Computed values

| Compound | Space group | System | Method | Remark | Result |
|---|---|---|---|---|---|
| SnBe<sub>2</sub>GeAs<sub>4</sub> | I-4, no. 82 | +2% biaxial strain in (001), no Poisson relaxation | WC | - | energy relative to the unstrained cell 8.010 meV/atom; mean in-plane stress, positive in tension 3.034 GPa |
| SrLa2Hg3 | P4/mmm | +4.5% shear strain between [100] and [001] | PET-MAD-S 1.6 (machine-learned potential) | - | energy relative to the unstrained cell 4.383 meV/atom; shear stress 0.992 GPa |
| ZnCdSe<sub>2</sub> | R3m, no. 160 | +2% biaxial strain in (0001), no Poisson relaxation | vdW-DF2 | - | energy relative to the unstrained cell 7.193 meV/atom; mean in-plane stress, positive in tension 1.987 GPa |
| YInO3 | Pnma | +1.6% biaxial strain in the (010) plane, other dimensions held | PBEsol | - | energy relative to the unstrained cell 8.140 meV/atom; mean in-plane stress, positive in tension 6.100 GPa |
| β-indium monoselenide | - | uniaxially strained by -1% along [1-100] | r²SCAN+D3(BJ)-ATM | - | energy relative to the unstrained cell 0.561 meV/atom; uniaxial stress, positive in tension -0.604 GPa |
| hexagonal tungsten carbide | P-6m2, no. 187 | +1.5% (11-20) biaxial strain | PET-MAD-S 1.6 (machine-learned potential) | - | energy relative to the unstrained cell 10.70 meV/atom; mean in-plane stress, positive in tension 10.88 GPa |
| 27R-silicon carbide | - | +3% uniaxial deformation along [1-100], cell otherwise fixed | PBEsol | - | energy relative to the unstrained cell 13.83 meV/atom; uniaxial stress, positive in tension 14.00 GPa |
| Na<sub>2</sub>K<sub>2</sub>OSe | P4mm, no. 99 | -1.6% (100) biaxial strain | LDA | - | energy relative to the unstrained cell 2.529 meV/atom; mean in-plane stress, positive in tension -1.270 GPa |
| CaSr<sub>3</sub>Se<sub>8</sub> | P2, no. 3 | +2.4% uniaxial deformation along [001], cell otherwise fixed | PBEsol | - | energy relative to the unstrained cell 2.771 meV/atom; uniaxial stress, positive in tension 1.337 GPa |
| Al<sub>5</sub>ScN<sub>6</sub> | P3m1, no. 156 | -1.5% (0001) biaxial strain | PET-OMAD-S (machine-learned potential) | - | energy relative to the unstrained cell 5.941 meV/atom; mean in-plane stress, positive in tension -5.866 GPa |
| WMoSc<sub>2</sub>Mg<sub>2</sub>O<sub>8</sub> | C2/m, no. 12 | +1.5% uniaxial deformation along [010], cell otherwise fixed | PET-OMat-S (machine-learned potential) | not the ground state; doubtful: it relaxed to a cell whose proportions differ from the given one's by over 8% | energy relative to the unstrained cell 2.064 meV/atom; uniaxial stress, positive in tension 3.433 GPa |
| β-cristobalite silicon dioxide | I-42d, no. 122 | +4.5% biaxial strain in (110), no Poisson relaxation | non-SCC DFTB (tight binding) | - | energy relative to the unstrained cell 18.21 meV/atom; mean in-plane stress, positive in tension 4.370 GPa |
| SnTi<sub>2</sub>Ca<sub>2</sub>SiO<sub>10</sub> | C2, no. 5 | +1.5% (010) biaxial strain | r2SCAN | - | energy relative to the unstrained cell 3.360 meV/atom; mean in-plane stress, positive in tension 2.832 GPa |
| Ga<sub>4</sub>HgP<sub>4</sub>Se | R3m, no. 160 | +1.5% (0001) biaxial strain | MS0 | doubtful: the differences between the cells may be largely numerical noise or rounding | energy relative to the unstrained cell 7.085 meV/atom |
| LaInO3 | P63/mmc | +2.4% biaxial strain in the (0001) plane, other dimensions held | r2SCAN | - | energy relative to the unstrained cell 15.86 meV/atom; mean in-plane stress, positive in tension 6.710 GPa |
| beta-cristobalite-type germania | I-42d, no. 122 | +3% biaxial strain in (001), no Poisson relaxation | WC | - | energy relative to the unstrained cell 3.524 meV/atom; mean in-plane stress, positive in tension 1.591 GPa |
| rock-salt NbC | Fm-3m | -1% biaxial strain in the (110) plane | PET-OMAD-S (machine-learned potential) | - | energy relative to the unstrained cell 3.256 meV/atom; mean in-plane stress, positive in tension -4.828 GPa |
| CuNa<sub>4</sub>KO<sub>2</sub>Se | P4/mmm, no. 123 | uniaxially strained by -1.5% along [001] | N12 | - | energy relative to the unstrained cell 0.911 meV/atom; uniaxial stress, positive in tension -1.564 GPa |
| BaMg5P4 | P-3m1 | +2.25% uniaxial strain along [1-100] | vdW-DF2 | - | energy relative to the unstrained cell 1.052 meV/atom; uniaxial stress, positive in tension 0.795 GPa |
| cadmium silicon phosphide chalcopyrite | - | +3.6% uniaxial deformation along [110], cell otherwise fixed | PBEsol | - | energy relative to the unstrained cell 11.53 meV/atom; uniaxial stress, positive in tension 4.748 GPa |
| Sc<sub>2</sub>AgAsSe<sub>2</sub> | I-4m2, no. 119 | uniaxially strained by +3% along [100] | PBEsol | - | energy relative to the unstrained cell 1.576 meV/atom; uniaxial stress, positive in tension 0.601 GPa |
| InAl<sub>5</sub>As<sub>6</sub> | P-31m, no. 162 | -3% uniaxial deformation along [1-100], cell otherwise fixed | PET-OMat-S (machine-learned potential) | - | energy relative to the unstrained cell 6.250 meV/atom; uniaxial stress, positive in tension -3.507 GPa |
| SrCaBi2O6 | R3 | -2.25% biaxial strain in the (10-10) plane | r2SCAN | - | energy relative to the unstrained cell 6.753 meV/atom; mean in-plane stress, positive in tension -3.243 GPa |
| Ga<sub>2</sub>BP<sub>3</sub> | P3m1, no. 156 | -2.25% biaxial strain in (0001), no Poisson relaxation | PBEsol | - | energy relative to the unstrained cell 13.66 meV/atom; mean in-plane stress, positive in tension -5.884 GPa |
| niobium(V) oxide (Nb<sub>2</sub>O<sub>5</sub>) | C2/m, no. 12 | uniaxially strained by +0.8% along [100] | SOGGA11 | doubtful: it relaxed to a cell whose proportions differ from the given one's by over 8% | energy relative to the unstrained cell -0.030 meV/atom; uniaxial stress, positive in tension 0.341 GPa |
| Ga<sub>3</sub>BP<sub>4</sub> | R3m, no. 160 | +2% uniaxial deformation along [0001], cell otherwise fixed | GFN1-xTB (tight binding) | - | energy relative to the unstrained cell 4.180 meV/atom; uniaxial stress, positive in tension 3.289 GPa |
| LiScPtSn | F-43m | +3% biaxial strain in the (001) plane, other dimensions held | r2SCAN | - | energy relative to the unstrained cell 21.43 meV/atom; mean in-plane stress, positive in tension 6.482 GPa |
| Al<sub>3</sub>P<sub>2</sub>Sb | P3m1, no. 156 | -2.4% uniaxial deformation along [11-20], cell otherwise fixed | PET-OMAD-S+D3(BJ) (machine-learned potential) | - | energy relative to the unstrained cell 4.698 meV/atom; uniaxial stress, positive in tension -2.842 GPa |
| SrCa5O6 | C2/m | -1.5% biaxial strain in the (001) plane, other dimensions held | r2SCAN | - | energy relative to the unstrained cell 5.686 meV/atom; mean in-plane stress, positive in tension -4.365 GPa |
| TaBa<sub>2</sub>RbO<sub>5</sub> | Immm, no. 71 | +1.6% (010) biaxial strain | r2SCAN | - | energy relative to the unstrained cell 5.697 meV/atom; mean in-plane stress, positive in tension 3.141 GPa |
| cubic potassium cesium antimonide | - | -3% (001) biaxial strain | r2SCAN | - | energy relative to the unstrained cell 6.298 meV/atom; mean in-plane stress, positive in tension -0.835 GPa |
| In2Al2N3P | Cm | +1% uniaxial strain along [001] | LDA | - | energy relative to the unstrained cell 0.766 meV/atom; uniaxial stress, positive in tension 1.670 GPa |